First-principles data

G₀W₀@r2SCAN (with r2SCAN's spin-orbit coupling added) gives chalcopyrite-type ZnGeP₂ a lowest direct bandgap relative to the fundamental bandgap (one-shot GW with spin-orbit interaction) of 0.11 eV. G₀W₀@r2SCAN (with r2SCAN's spin-orbit coupling added) predicts that rhombohedral CdAlSbTe [R3m, rhombohedral] has a lowest direct bandgap relative to the fundamental bandgap (one-shot GW with spin-orbit interaction) of 0.00 eV. G₀W₀@r2SCAN predicts that AlSiP [R3m] has a lowest direct bandgap relative to the fundamental bandgap (one-shot GW with spin-orbit interaction) of 0.83 eV. G₀W₀@r2SCAN (with r2SCAN's spin-orbit coupling added) gives tetragonal LaTeCl [P4/nmm, tetragonal] a lowest direct bandgap relative to the fundamental bandgap (one-shot GW with spin-orbit interaction) of 0.00 eV. G₀W₀@r2SCAN (with r2SCAN's spin-orbit coupling added) predicts that tetragonal Ag₂ZnSiTe₄ [I4̄, tetragonal] has a lowest direct bandgap relative to the fundamental bandgap (one-shot GW with spin-orbit interaction) of 0.00 eV.